compound; space group; system; method; N(E) within ~0.2 eV of EF [states/eV per atom]
orthorhombic Zr2NbIr; Ama2; using the Ta2NbIr cell parameters; GAM; 0.869